amorphous SiO2 between Pt(111) electrodes, O atom (bonded to 2 Si at 1.61 to 1.62 Å with an angle of 169°; 4.9 Å into the amorphous SiO2 from the electrode's outer plane) in a stack by r2SCAN ΔSCF (remark: atoms' shifts narrowly missed their lab check; one small model of the interface; the stack has a lower, rebuilt form; the oxide's binding energies are probably too high) -> core-level O 1s binding energy (from the Fermi level, calibrated to one measured line) 532.33 eV
the gas-phase ion-pair formation e⁻ + SiH3(OCH2CF3) → SiH2(OCH2CF3)⁺ (rearranged) + H⁻ + e⁻ by CCSD(T)//ωB97X-D3(BJ) (remark: not checked against measurements) -> thermochemical threshold energy at 0 K 9.71 eV
substrate-free Hf0.5Zr0.5O2 film with a thickness of 8 cation layers, cut parallel to the (011) plane of the polar Pca21 crystal, polar axis c, Hf and Zr in alternate planes, with 1 H2O taken up on each face and 1 × (H⁺ taken off on the positive face and H⁺ added on the negative face) per 37 Å² cell by PBEsol on r2SCAN+rVV10 geometries (remark: not checked against measurements; sensitive to the arrangement of H) -> vacuum level at the polarization's positive face minus that at its negative face 0.18 eV
PSG with a 1:8 P:Si atomic ratio (modeled as Si32P4O74), reaction P=O + NH3 → P(NH2)-OH of one molecule with one P=O bond, at one 1.45 Å bond picked for a low transition state and for a low product, with the attacked P bonded to 4 O, and the double bond's O to 1 P by r2SCAN on r2SCAN+rVV10 geometries (remark: barely checked against measurements; the glass is a bond-switching model; other bonds change too; probably about 0.2 eV too low, to judge by coupled cluster on molecules; includes the molecule's move from another atom, where it may react more easily) -> activation barrier (from the molecule's lowest state beside the bond) 2.00 eV
Si(110), with one H on each top Si atom, reaction AsH3 → AsH2* + H* (opening one of the surface's Si-Si bonds), 1.25 nm² cell by r2SCAN+rVV10 -> As-Si distance at the transition state (a bond that the reaction forms) 2.36 Å, H-Si distance at the transition state (a bond that the reaction forms) 2.29 Å, As-H distance at the transition state (a bond that the reaction breaks) 1.54 Å, Si-Si distance at the transition state (a bond that the reaction breaks) 3.74 Å, lower bound on the transition state's imaginary frequency 418 cm-1
single Mo adatom on Cu(111) with 0.25 ML Ta substituted into the top layer by transition-state theory on PBEsol (remark: not checked against measurements; the adatom is metastable, as it's lower once it enters or rearranges the surface; the adatom is partly embedded, or the surface buckles under it; functionals disagree on its spin; the added element's arrangement is assumed; the prefactor is assumed, and may be tenfold off) -> rate per path of hopping in the easiest direction (25 °C) 1.4e+06 s⁻¹, rate per path of hopping in the easiest direction (100 °C) 3.7e+07 s⁻¹, rate per path of hopping in the easiest direction (250 °C) 1.7e+09 s⁻¹, rate per path of hopping in the easiest direction (400 °C) 1.6e+10 s⁻¹
amorphous Al2O3 film surface with an areal OH density of 7.2/nm², reaction pyrrole → NC4H4* + H* (by N-H scission), 1.11 nm² cell, gas at 10 Pa by transition-state theory on rev-vdW-DF2//r2SCAN+rVV10 (remark: this method missed its lab check on sticking probabilities; includes a surface proton's move; one patch of a glass that a learned potential made; the slab has a lower form; with estimated vibrations) -> log10 of the rate constant of the reaction from the adsorbed state in s⁻¹ (250 °C) -1.7
gallium nitride (GaN), N-site vacancy, charge 0, spin 1/2, about Cs symmetry, nucleus: Ga with 4 N at 1.94 to 1.95 Å, 5.57 Å from the atom with the most spin, mean of 4 alike by PBEsol on HSE06 geometries (remark: the sign means little, as η is near 1) -> quadrupole coupling eQVzz/h of ⁶⁹Ga -2.06 MHz
antipolar Pbca ZrO2 co-doped with 3.12% La and 3.12% Al on the cation sublattice and charge-compensated by 1.56% vacancies on the O sublattice, stress-free, one quasi-random Zr30LaAlO63 cell by r2SCAN+rVV10 -> mean Bader charge of La 2.13 e, mean Bader charge of Zr 2.68 e, mean Bader charge of Al 2.59 e, mean Bader charge of O -1.35 e
FSG dielectric (SiOF) with [F] = 7 at.% (Si36F8O68), reaction Si-F + HBr → Si-Br + HF of one molecule with one Si-F bond, at one 1.58 Å bond picked for a low transition state, with the attacked Si bonded to 1 F and 3 O, and the leaving F to 1 Si by r2SCAN+rVV10 (remark: barely checked against measurements; the glass is a bond-switching model; probably about 0.2 eV too low, to judge by coupled cluster on molecules) -> transition-state energy (relative to the free gas and the empty glass) 1.39 eV, activation barrier (from the molecule's lowest state beside the bond) 1.81 eV
strontium- and titanium-codoped wurtzite GaN, with 4.17% and 4.17% of cation sites occupied, respectively, stress-free, one quasi-random Ga44Sr2Ti2N48 cell by DFT (PBEsol) (remark: not checked against measurements) -> electromechanical coupling kt² 1.8 %
hexagonal SiC (4H, P6₃mc) with 1.3×10²¹ In atoms/cm³ occupying 2.78% of the C positions, periodic array of neutral dopants, site beside 4 Si (hexagonal), at the undoped r2SCAN lattice, site symmetry 3m, no spin-orbit coupling by LAK on r2SCAN geometries (remark: not checked against measurements; another form is close in energy, and other methods may prefer it) -> shift on doping of the lowest level into which the conduction band edge splits (majority spin) -0.110 eV, spectral weight of the lowest level into which the conduction band edge splits (majority spin) 68 %, shift on doping of the second-lowest level into which the conduction band edge splits (majority spin) 0.124 eV, spectral weight of the second-lowest level into which the conduction band edge splits (majority spin) 18 %
Ga-Zn-O in the amorphous phase (Ga:Zn at. ratio 2:1), Ga atom (neighbours O at 1.82, 1.86 and 1.86 Å; H at 1.68 Å; nearest metal Zn at 2.91 Å; 1.68 Å from the defect) at an O vacancy holding one H (charge -1; as H on metal; the missing O was bonded to 3 Ga; nearest metals Ga at 1.9 Å, Ga at 1.9 Å, Ga at 2.3 Å, Zn at 3.2 Å and Ga at 3.3 Å) by LAK on r2SCAN geometries (remark: such values missed their lab check; a learned potential made the glass; metals trap two of the electrons, and in HSE06 such forms are almost never as stable as charge +1; the sign means little, as η is near 1) -> quadrupole coupling C_Q of ⁷¹Ga 17.0 MHz, field-gradient asymmetry η 1
clean AlN(10-10), band of the rock of NH2 bonded to Al and N (mixed with the twist of NH2 bonded to Al and N; one mode per cell) at the reacting site after the step N2H4(g) → N2H3* + H* (at two bonded surface atoms (bare Al and bare N)), 1.2 nm² cell by r2SCAN+rVV10 (remark: the product may have lower forms) -> harmonic wavenumber 751 cm-1, harmonic wavenumber with D in place of H 607 cm-1
germanium (Ge), substitutional Al, charge -1, no free-carrier scattering, 1e20 defects/cm³ by r2SCAN + T-matrix and Boltzmann transport (remark: this method missed its lab check on dopants that give free carriers) -> lattice thermal conductivity at 300 K (free paths limited by boundaries to 20 nm) 7.90 W/(m K), lattice thermal conductivity at 300 K (free paths limited by boundaries to 100 nm) 16.9 W/(m K), lattice thermal conductivity at 300 K (free paths limited by boundaries to 1000 nm) 30.5 W/(m K)
first transition state in the aqueous cleavage of the Si-O bond of SiF2-O in the ring SiF2O(SiH2O)4 (a cluster model of SiO2) by HF2⁻, 3 further explicit waters, etchant at 1 mol/L, associative path; at this point: Si-F forms by ωB97M-V/SMD//B3LYP-D4 -> Si-O Wiberg bond order (bond to the leaving group) 0.74, intrinsic atomic orbital charge on the central Si 2.03 e, intrinsic atomic orbital charge on the leaving O -1.01 e, Si-F Wiberg bond order (forming bond) 0.18